DFT results

* SiH2I2 on CoSi(100) with mixed Co/Si termination and an iPr-amd precoverage of 1.3 per nm², 1.56 nm² cell, iPr-amd: N,N'-diisopropylacetamidinate: RPBE//rev-vdW-DF2 (remark: the same calculation in rev-vdW-DF2 missed its lab check on clean surfaces) adsorption energy (negative if bound) -0.20 eV
* Si2H6 on Si-terminated CoSi2(111) with 0.7 iPr-DAD nm⁻² preadsorbed, 1.49 nm² cell, iPr-dad: 1,4-diisopropyl-1,4-diazabutadiene: rev-vdW-DF2 (remark: this method missed its lab check on clean surfaces) adsorption energy (negative if bound) -0.46 eV